Computed values

compound; symmetry; functional; result
tetragonal Sn2ZnBi2; I4/mmm; PET-OMat-S (machine-learned potential); heat of formation 0.24 eV per atom
CaTe2O5; C2/c; WC; computed E_gap 2.81 eV